Calculated properties

α-cristobalite SiO2(101) with 4.9 single Si-OH groups per nm², reaction O-TaCl4* + H2O → O-TaCl3(OH)* + HCl (co-reactant's ligand exchange; following O-H* + TaCl5 → O-TaCl4* + HCl; the grafted Ta is bonded to one O and one OH of the surface), 1.63 nm² slab cell by HSE06-D3(BJ)//r2SCAN+rVV10 (remark: r2SCAN+rVV10 missed its lab check on barriers; a lower path may exist) → barrier height referenced to the adsorbed state 1.01 eV, energy of the transition state above the separated reactants -0.22 eV, Eb,rev referenced to the adsorbed products 0.19 eV, overall energy barrier including desorption (largest rise from any state to a later one) 1.26 eV
diamond (C), Li_C by DD-RSH-CAM → maximum stable charge state 1 e, minimum stable charge state -3 e
bare NiAl(110), C atom (in a molecule with no bond to the surface; bonded to H, 2 C and Ru; one of 8 alike) of intact adsorbed Ru(EtCp)2, coverage 1.08 per nm² by r2SCAN on r2SCAN+rVV10 geometries → C Bader charge (ground state) -0.12 e, initial-state ΔBE(C 1s) range across like atoms (max − min) 0.16 eV
Ta6Ga5 [P63/mmc], r2SCAN structure by r2SCAN + SOC + Boltzmann transport with a constant mean free path (remark: the same calculation in r2SCAN missed its lab check) → low-field Hall coefficient R0 for H ∥ a at T = 295 K 5.77 ×10⁻¹⁰ m³/C, ordinary weak-field Hall coefficient at 295 K with the field along the c axis (negative for electron-like carriers) 7.86 ×10⁻¹⁰ m³/C, ordinary RH at 295 K (low-field limit, directional average, negative if electron-like) 6.47 ×10⁻¹⁰ m³/C